First-principles data

According to LAK ΔSCF on r2SCAN geometries, a Zn atom (with a share of the trapped electrons; neighbours O at 1.92, 1.96 and 2.01 Å; nearest metal In at 2.63 Å; 2.15 Å from the defect) at an O vacancy holding one H (charge -1; as H on metal; the missing O was bonded to 2 In and 1 Zn; nearest metals In at 1.9 Å, Zn at 2.2 Å, In at 2.2 Å, Ga at 3.3 Å and Ga at 3.6 Å) in amorphous InGaZnO₄ (a-InGaZnO₄) (remark: not checked against measurements; a learned potential made the glass; it may ionize in a larger cell; metals trap two of the electrons, and in HSE06 such forms are almost never as stable as charge +1; includes a lasting rearrangement of the glass; without the cell's charged background, about 0.2 eV higher per unit of positive charge) has an E_B(Zn 2p) − ⟨E_B(Zn 2p, defect-free film)⟩ of -0.58 eV.
At the transition-state theory on r2SCAN+rVV10 level, the reaction [C6H13S]* + Hf(NMe2)4 → NMe2* + [C6H13S]Hf(NMe2)3 (Hf(NMe2)4 = tetrakis(dimethylamido)hafnium) at a full inhibitor layer of hexanethiol (bound by HexSH → C6H13S* + ½ H2; 6.1 per nm²) on pristine Cu(111) (1.48 nm² cell, gas at 10 Pa) (remark: not checked against measurements; a surface atom is drawn up, over an unknown barrier; an inhibitor lifts off the surface, over an unknown barrier; from a constrained structure, not a true saddle; the final products' energy is unknown; with estimated vibrations) shows a log10 of the net turnover frequency in s⁻¹ at 150 °C, neglecting competing reactions of -47.9, a log10 of the net turnover frequency in s⁻¹ at 250 °C, neglecting competing reactions of -39.8 and a log10 of the net turnover frequency in s⁻¹ at 350 °C, neglecting competing reactions of -34.2.